LAK on r²SCAN geometries run on amorphous InGaZnO4 of low density (4.75 g/cm³), O atom (neighbours Zn at 1.79 Å (which has 3 O), In at 2.09 Å (5 O), In at 2.26 Å (5 O); 3.45 Å from the defect) at an O vacancy (charge +1; the missing O was bonded to 2 In and 1 Zn; nearest metals In at 2.0 Å, In at 2.5 Å, Zn at 2.7 Å, Ga at 3.3 Å and In at 3.6 Å) (remark: not checked against measurements; a learned potential made the glass; this form is never the stable one in HSE06) finished: isotropic ¹⁷O hyperfine coupling = -50.5 MHz, principal ¹⁷O hyperfine value (smallest in size) = -34.3 MHz, principal ¹⁷O hyperfine value (middle in size) = -35.1 MHz, principal ¹⁷O hyperfine value (largest in size) = -82.0 MHz